First-principles data

clean Ir(111), C atom (in C5H5; bonded to H and 2 C, and to Ir of the surface; C-C 1.49 Å, C-surface Ir 2.11 Å) of the adsorbed product of the step RuCp2 → Ru(C5H5)* + C5H5*, adsorbed at a surface density of 0.98 × 10¹⁴ per cm² | r²SCAN ΔSCF on r²SCAN+rVV10 geometries (remark: its lab check passed, but had no case like this; the product may have lower forms) | binding energy of the C 1s photoemission line (zero at the Fermi level, calibrated using one measured line) 283.91 eV
α-cristobalite SiO2(101) slab with single (Q3) silanols at a coverage of 4.9 nm⁻², C atom (in C8H19HfN2; bonded to 3 H and C; one of 4 alike) of the adsorbed product of the step O-Hf(NEt2)3* → O-Hf(NEt2)(NEtCHMe)* + HNEt2 (earlier: Hf(NEt2)4 binds at O-H and loses NEt2 as HNEt2), adsorbed at a surface density of 0.61 × 10¹⁴ per cm² | PBEsol ΔSCF on r²SCAN+rVV10 geometries (remark: its lab check passed, but had no case like this; the product may have lower forms) | C 1s XPS peak position on a binding-energy scale zeroed at the adsorbate-free surface's vacuum level and calibrated with one measured line 289.87 eV
clean Ru(0001), C atom (in C4H9S; bonded to 2 H, C and S) of reacted BuSH (split into C4H9S (on Ru) and H (on Ru)), adsorbed at a surface density of 0.99 × 10¹⁴ per cm² | RPBE ΔSCF on r²SCAN+rVV10 geometries (remark: its lab check passed, but had no case like this; other products may be lower) | binding energy of the C 1s photoemission line (zero at the Fermi level, calibrated using one measured line) 284.87 eV
p(2×2) asymmetric-dimer reconstruction of clean Si(100), C atom (bonded to 2 H and O, and to Si of the surface) of intact adsorbed HCHO, adsorbed at a surface density of 0.85 × 10¹⁴ per cm² | r²SCAN ΔSCF on r²SCAN+rVV10 geometries | C 1s XPS peak position on a binding-energy scale zeroed at the adsorbate-free surface's vacuum level and calibrated with one measured line 290.17 eV
hydroxylated (0001) surface of α-Al2O3 with a bridging OH density of 15.3 nm⁻², C atom (in C13H17HfO; bonded to H, 2 C and Hf; C-C 1.45 to 1.46 Å, C-Hf 2.49 Å) of the adsorbed product of the step O-H* + Hf(MeCp)2Me(OMe) → O-Hf(MeCp)2(OMe)* + CH4, adsorbed at a surface density of 0.73 × 10¹⁴ per cm² | r²SCAN ΔSCF on r²SCAN+rVV10 geometries (remark: its lab check passed, but had no case like this; the product may have lower forms) | C 1s XPS peak position on a binding-energy scale zeroed at the adsorbate-free surface's vacuum level and calibrated with one measured line 286.95 eV
amorphous HfO2 surface with OH at an areal density of 6.7 nm⁻², C atom (bonded to H, 2 C and Zr; one of 5 alike) of intact adsorbed ZrCp(NMe2)3, adsorbed at a surface density of 0.84 × 10¹⁴ per cm² | r²SCAN ΔSCF on r²SCAN+rVV10 geometries (remark: its lab check passed, but had no case like this; one small patch, and a learned potential made the glass; a bond of the surface opens) | C 1s XPS peak position on a binding-energy scale zeroed at the adsorbate-free surface's vacuum level and calibrated with one measured line 289.33 eV
gaseous (tert-butyl)tris(dimethylamido)tin (Sn(tBu)(NMe2)3), C atom (bonded to 3 C and Sn), molecule in vacuo | HSE06 ΔSCF on r²SCAN+rVV10 geometries | binding energy Eb of the carbon 1s level with respect to the vacuum level on a scale anchored to one measured peak 290.12 eV | XPS chemical shift of C 1s vs. C bonded to 4 H in CH4(g) -0.72 eV
Mo(110), with half a layer of O in threefold hollows (2×1), C atom (bonded to 2 H, C and S) of intact adsorbed EtSH, coverage 0.89 per nm² | r²SCAN ΔSCF on r²SCAN+rVV10 geometries (remark: its lab check passed, but had no case like this; at best metastable, as a reacted form is lower) | binding energy of the C 1s photoemission line (zero at the Fermi level, calibrated using one measured line) 285.45 eV
clean W(110), C atom (in C10H9ClHf; bonded to H, 2 C and Hf; one of 7 alike) of reacted HfCp2Cl2 (split into C10H9ClHf (on W), H (on W) and Cl (on W)), adsorbed at a surface density of 0.88 × 10¹⁴ per cm² | RPBE ΔSCF on r²SCAN+rVV10 geometries (remark: its lab check passed, but had no case like this; other products may be lower; a charge-transfer final state, so the main line may lie higher) | binding energy of the C 1s photoemission line (zero at the Fermi level, calibrated using one measured line) 284.99 eV
bare diamond(100), with symmetric dimers (2×1), surface C atom (bonded to 4 C; 1.7 Å below the surface's top heavy atom; one of 8 alike) | PBEsol ΔSCF on r²SCAN+rVV10 geometries | binding energy Eb of the carbon 1s level with respect to the vacuum level on a scale anchored to one measured peak 290.66 eV
bare amorphous InGaZnO4, C atom (bonded to 3 H and C; one of 3 alike) of intact adsorbed dicobalt hexacarbonyl tert-butylacetylene, coverage 0.86 per nm² | PBEsol ΔSCF on r²SCAN+rVV10 geometries (remark: its lab check passed, but had no case like this; one small patch, and a learned potential made the glass) | C 1s XPS peak position on a binding-energy scale zeroed at the adsorbate-free surface's vacuum level and calibrated with one measured line 290.19 eV
bare (110) face of RuAl, C atom (bonded to 3 H and S) of intact adsorbed MeSH, adsorbed at a surface density of 1.00 × 10¹⁴ per cm² | RPBE ΔSCF on r²SCAN+rVV10 geometries (remark: its lab check passed, but had no case like this; at best metastable, as a reacted form is lower) | binding energy of the C 1s photoemission line (zero at the Fermi level, calibrated using one measured line) 284.99 eV
pristine (001) facet of C54-type TiSi2, C atom (bonded to 3 C, and to Ti of the surface) of intact adsorbed Pt(MeCp)Me3, adsorbed at a surface density of 0.64 × 10¹⁴ per cm² | r²SCAN ΔSCF on r²SCAN+rVV10 geometries (remark: its lab check passed, but had no case like this; the thin slab distorts; the surface is metastable, as it has a lower form; partly dissociated, with a bond stretched by over 18%; at best metastable, as a reacted form is lower) | binding energy of the C 1s photoemission line (zero at the Fermi level, calibrated using one measured line) 284.33 eV
gaseous 1,3-cyclohexadiene (chd), C atom (bonded to H and 2 C; C-C 1.34 to 1.50 Å; one of 2 alike), molecule in vacuo | PBEsol ΔSCF on r²SCAN+rVV10 geometries | binding energy Eb of the carbon 1s level with respect to the vacuum level on a scale anchored to one measured peak 290.07 eV | XPS chemical shift of C 1s vs. C bonded to 4 H in CH4(g) -0.77 eV
AlN(10-10) with 1 ML of NH2 on Al and 1 ML of H on N (1 ML = one per top-layer atom of that element), C atom (in C3H9AlNO; bonded to H, O and 2 C) of the adsorbed product of the step N-AlMe(OiPr)* + NH3 → N-Al(NH2)(OiPr)* + CH4 (earlier: AlMe2(OiPr) monomer binds at N-H and loses Me as CH4), adsorbed at a surface density of 1.08 × 10¹⁴ per cm² | HSE06 ΔSCF on r²SCAN+rVV10 geometries (remark: its lab check passed, but had no case like this; the product may have lower forms) | C 1s XPS peak position on a binding-energy scale zeroed at the adsorbate-free surface's vacuum level and calibrated with one measured line 291.00 eV
bare monoclinic ZrO2(-111), C atom (bonded to H and 2 C; one of 3 alike) of intact adsorbed pyridine, coverage 0.75 per nm² | r²SCAN ΔSCF on r²SCAN+rVV10 geometries (remark: its lab check passed, but had no case like this) | C 1s XPS peak position on a binding-energy scale zeroed at the adsorbate-free surface's vacuum level and calibrated with one measured line 290.82 eV
fully oxygen-covered TiN(111), with the O adatoms extending the N sublattice and a third of them carrying H, C atom (in C4HF5, which has no bond to the surface; bonded to H and 2 C) of reacted hexafluorobutadiene (split into C4HF5 (with H from the slab, with no bond to the surface) and HF (with H from the slab, with no bond to the surface)), adsorbed at a surface density of 1.08 × 10¹⁴ per cm² | r²SCAN ΔSCF on r²SCAN+rVV10 geometries (remark: its lab check passed, but had no case like this; an idealized termination; other products may be lower; a charge-transfer final state, so the main line may lie higher) | binding energy of the C 1s photoemission line (zero at the Fermi level, calibrated using one measured line) 285.00 eV
bare CoSi2(111), ending in a Si-Co-Si trilayer, C atom (bonded to 2 H and O, and to Si of the surface) of intact adsorbed HCHO, coverage 0.91 per nm² | PBEsol ΔSCF on r²SCAN+rVV10 geometries (remark: its lab check passed, but had no case like this) | binding energy of the C 1s photoemission line (zero at the Fermi level, calibrated using one measured line) 285.10 eV
(0001)-oriented β-Si3N4 with surface concentrations of 6.0 × 10¹⁴ NH2/cm² and 6.0 × 10¹⁴ NH/cm², C atom (in C3H9AlNO; bonded to H, O and 2 C) of the adsorbed product of the step N-AlMe(OiPr)* + NH3 → N-Al(NH2)(OiPr)* + CH4 (earlier: AlMe2(OiPr) monomer binds at N-H and loses Me as CH4), adsorbed at a surface density of 0.67 × 10¹⁴ per cm² | HSE06 ΔSCF on r²SCAN+rVV10 geometries (remark: its lab check passed, but had no case like this; the product may have lower forms) | C 1s XPS peak position on a binding-energy scale zeroed at the adsorbate-free surface's vacuum level and calibrated with one measured line 290.41 eV